First-principles data

Compound; Space group; System; Theory; Remark; Result
(010)-oriented GeSi2N4 surface; P21/m; 7.4 Å film; HSE06@PBE; -; ionization energy 6.7 eV
MgCdSSe; P3m1; neutral S-on-Se antisite, 36-atom cell, from the pure elements; RPBE; doubtful: it includes the strain energy of another functional's geometry; defect formation energy -0.3 eV
(100)-oriented Hf5ZrN6 surface; C2/m; 6.8 Å film; r2SCAN; -; calculated band gap 0.0 eV
WAl4; P1; neutral tungsten on the aluminum site (site 6 of 7), 30-atom cell; SCAN; -; density of states within about 0.4 eV of the Fermi level 0.296 states/eV per atom
(11-20)-oriented Al2AsSb surface; R3m; 10.5 Å film; PBE; -; electron affinity 4.5 eV
MgZnSe2; R3m; (11-20) surface, 6.1 Å film; HSE06; -; calculated band gap 3.3 eV
CoCuAl; F-43m; -; SevenNet-l3i5 (machine-learned potential); -; "longitudinal speed of sound in a polycrystal 5.243 km/s; transverse speed of sound in a polycrystal 1.728 km/s; elastic Debye temperature 241.9 K"
(100)-oriented TiVO4 surface; I-4m2; 7.5 Å film; PBEsol; -; "mean distance to the nearest neighbour 1.823 Å; distance between the film's outermost nuclei 6.140 Å; shortest distance between two atoms 1.724 Å"
(100)-oriented D022 vanadium trialuminide surface; -; 5.7 Å film; r2SCAN; doubtful; work function 4.5 eV
diantimony triselenide; Pnma; phosphorus incorporated on the selenium sublattice (2-fold site), 1 in 24; PBE+D3(BJ); -; substitution energy 1.5 eV
In3Sb3SeS2Te6; -; sheet; r²SCAN+D4; doubtful: it includes the strain energy of another functional's geometry; energy of mixing from InSbSeTe2 and InSbSTe2 as such sheets -0.680 meV/atom
ZrTa2C3; P-3m1; manganese incorporated on the zirconium sublattice, 1 in 4; PBEsol; -; "density of states within about 0.4 eV of the Fermi level 0.346 states/eV per atom; spin polarisation near the Fermi level 0.51 %; net spin moment of the cell 2.553 μB; largest spin moment on one atom 2.468 μB"